| compound | space group | system | method | remark | result |
|---|---|---|---|---|---|
| alpha-scandium | - | - | DFT (PBE) | - | near-Fermi-level density of states (DOS, window half-width ≈ 0.2 eV) 1.916 states/eV per atom; mean carrier speed at the Fermi energy 2.439 10⁵ m/s; isotropically averaged Drude plasma energy 3.955 eV; basal-plane Drude plasma energy ħω_p 3.210 eV; Drude ħω_p (c-axis component) 5.129 eV; ⟨ρλ⟩ (orientational average) 8.640 10⁻¹⁶ Ω m² |
| tungsten niobium carbide (WNbC<sub>2</sub>) | No. 44 | - | DFT (r2SCAN) | - | near-Fermi-level density of states (DOS, window half-width ≈ 0.2 eV) 0.549 states/eV per atom; mean carrier speed at the Fermi energy 3.461 10⁵ m/s; isotropically averaged Drude plasma energy 4.557 eV; ⟨ρλ⟩ (orientational average) 10.04 10⁻¹⁶ Ω m² |
| VWC | Pmn21 | - | DFT (PBEsol) | - | near-Fermi-level density of states (DOS, window half-width ≈ 0.2 eV) 0.510 states/eV per atom; Voigt–Reuss–Hill shear modulus 167.1 GPa; E<sub>Hill</sub> 424.1 GPa; isotropically averaged Drude plasma energy 4.832 eV; ⟨ρλ⟩ (orientational average) 9.849 10⁻¹⁶ Ω m²; Poisson's ratio from the Hill-averaged bulk and shear moduli 0.269 |
| Mo3Ge | Pm-3n | on the lattice of V3Ge | DFT (PBE) | doubtful | near-Fermi-level density of states (DOS, window half-width ≈ 0.2 eV) 0.380 states/eV per atom |
| D022 tantalum trialuminide | No. 139 | - | vdW-DF | - | near-Fermi-level density of states (DOS, window half-width ≈ 0.2 eV) 0.160 states/eV per atom; mean carrier speed at the Fermi energy 3.312 10⁵ m/s |
| CSi<sub>3</sub> | No. 156 | - | DFT (PBEsol) | - | near-Fermi-level density of states (DOS, window half-width ≈ 0.2 eV) 0.238 states/eV per atom; mean carrier speed at the Fermi energy 5.725 10⁵ m/s |
| SrIr2 | Fd-3m | - | rVV10 | - | near-Fermi-level density of states (DOS, window half-width ≈ 0.2 eV) 1.002 states/eV per atom |
| Ti-Nb-Mo-Al compound TiNbMoAl<sub>5</sub> | No. 123 | - | DFT (PBEsol) | - | near-Fermi-level density of states (DOS, window half-width ≈ 0.2 eV) 0.598 states/eV per atom |
| Zr-Pt compound ZrPt<sub>3</sub> | No. 194 | - | DFT (PBE) | doubtful | near-Fermi-level density of states (DOS, window half-width ≈ 0.2 eV) 0.205 states/eV per atom |
| tetragonal lanthanum carbide | No. 139 | - | DFT (r2SCAN) | - | near-Fermi-level density of states (DOS, window half-width ≈ 0.2 eV) 0.315 states/eV per atom; mean carrier speed at the Fermi energy 7.709 10⁵ m/s; isotropically averaged Drude plasma energy 5.873 eV; basal-plane Drude plasma energy ħω_p 5.383 eV; Drude ħω_p (c-axis component) 6.747 eV; ⟨ρλ⟩ (orientational average) 12.47 10⁻¹⁶ Ω m² |
| Ti-Nb compound TiNb | No. 221 | - | DFT (PBEsol) | - | near-Fermi-level density of states (DOS, window half-width ≈ 0.2 eV) 1.908 states/eV per atom; mean carrier speed at the Fermi energy 3.943 10⁵ m/s; isotropically averaged Drude plasma energy 7.842 eV; ⟨ρλ⟩ (orientational average) 3.894 10⁻¹⁶ Ω m² |
| tantalum niobium silicide (TaNbSi<sub>2</sub>) | No. 225 | - | DFT (PBE) | - | near-Fermi-level density of states (DOS, window half-width ≈ 0.2 eV) 0.796 states/eV per atom; mean carrier speed at the Fermi energy 4.703 10⁵ m/s |
| ε-zirconium(II) hydride | No. 139 | at 15 GPa | DFT (r2SCAN) | - | near-Fermi-level density of states (DOS, window half-width ≈ 0.2 eV) 0.159 states/eV per atom; mean carrier speed at the Fermi energy 5.246 10⁵ m/s |
| Ru-Cu-Al compound Ru<sub>2</sub>CuAl | No. 119 | - | AM05 | - | near-Fermi-level density of states (DOS, window half-width ≈ 0.2 eV) 0.964 states/eV per atom; mean carrier speed at the Fermi energy 2.628 10⁵ m/s |
| RuRhAgCu | F-43m | - | DFT (LDA) | - | near-Fermi-level density of states (DOS, window half-width ≈ 0.2 eV) 1.631 states/eV per atom; mean carrier speed at the Fermi energy 2.200 10⁵ m/s; largest local magnetic moment (spin contribution) 0.000 Bohr magnetons |
| alpha′-Ag3In | Pm-3m | at 5 GPa | DFT (LDA) | doubtful | near-Fermi-level density of states (DOS, window half-width ≈ 0.2 eV) 0.272 states/eV per atom |